r²SCAN run on BeZn3Te2S2 in C2 finished: me* = 0.18 m_e
PBEsol+U+SOC run on BaSr2CoSi2O8 in #164 finished: me* = 2.01 m_e